Computed values

| compound | space group | system | functional | remark | result |
|---|---|---|---|---|---|
| GeBi2Se4 | R-3m | +1.6% biaxial strain in the (0001) plane | GGA-PBEsol | - | density of states within about 0.2 eV of the Fermi level 0.423 states/eV per atom; energy relative to the unstrained cell 1.877 meV/atom; mean in-plane stress, positive in tension 0.511 GPa |
| Be2Hf | P6/mmm | +1.5% uniaxial strain along [11-20] | MS0 | - | density of states within about 0.2 eV of the Fermi level 0.523 states/eV per atom; mean Fermi velocity 4.932 10⁵ m/s; energy relative to the unstrained cell 2.141 meV/atom; uniaxial stress, positive in tension 3.527 GPa |
| CeLi2In | P4/mmm, tetragonal | - | MS0 | doubtful: the differences between the cells may be largely numerical noise or rounding | density of states within about 0.2 eV of the Fermi level 1.146 states/eV per atom; mean Fermi velocity 2.562 10⁵ m/s |
| Sc2FeC2 | C2/m | - | AM05 | - | density of states within about 0.2 eV of the Fermi level 0.608 states/eV per atom; spin polarisation near the Fermi level 17.42 %; largest spin moment on one atom 0.597 μB |
| AuNi3Sn3 | Cm, monoclinic | - | GGA-PBEsol | - | density of states within about 0.2 eV of the Fermi level 0.460 states/eV per atom |
| V2IrRh | Cmmm, orthorhombic | +1.8% shear strain between [100] and [001] | LDA | - | density of states within about 0.2 eV of the Fermi level 0.734 states/eV per atom |
| Zr3Ir2RhGa3 | P-62m | - | GGA-PBEsol | - | density of states within about 0.2 eV of the Fermi level 0.526 states/eV per atom |
| TaAl | P4/mmm, tetragonal | - | r²SCAN | - | density of states within about 0.2 eV of the Fermi level 0.383 states/eV per atom; mean Fermi velocity 6.159 10⁵ m/s |
| Mo3Ir4Co | Cmm2, orthorhombic | - | GGA-PBEsol | - | density of states within about 0.2 eV of the Fermi level 1.030 states/eV per atom; shear modulus (Hill average) 147.4 GPa; Young's modulus (Hill average) 383.7 GPa; Poisson's ratio (Hill average) 0.301; longitudinal speed of sound in a polycrystal 5.611 km/s; transverse speed of sound in a polycrystal 2.993 km/s |
| ScZrBi | I4/mmm, tetragonal | - | GGA-PBEsol | - | density of states within about 0.2 eV of the Fermi level 1.010 states/eV per atom |
| MnPdS2 | R-3m | - | WC | - | density of states within about 0.2 eV of the Fermi level 0.558 states/eV per atom; mean Fermi velocity 3.101 10⁵ m/s; spin polarisation near the Fermi level 35.73 %; largest spin moment on one atom 1.920 μB |
| Nb5VCoAg | Pmm2 | - | r²SCAN | - | density of states within about 0.2 eV of the Fermi level 1.017 states/eV per atom |
| Ir3Sn4 | C2/m, monoclinic | -3.6% uniaxial strain along [100], other dimensions held | GGA-PBEsol | - | density of states within about 0.2 eV of the Fermi level 0.529 states/eV per atom; energy relative to the unstrained cell 17.69 meV/atom; uniaxial stress, positive in tension -8.315 GPa |
| CaSnS3 | Pm-3m, cubic | at 12 GPa | r2SCAN+SOC | - | density of states within about 0.2 eV of the Fermi level 0.299 states/eV per atom |
| CoPtNi3Al3 | P4mm, tetragonal | - | WC | - | density of states within about 0.2 eV of the Fermi level 0.616 states/eV per atom |
| MnPtNi2 | P4/mmm, tetragonal | - | HSE | - | density of states within about 0.2 eV of the Fermi level 0.261 states/eV per atom; spin polarisation near the Fermi level -36.53 %; largest spin moment on one atom 4.038 μB |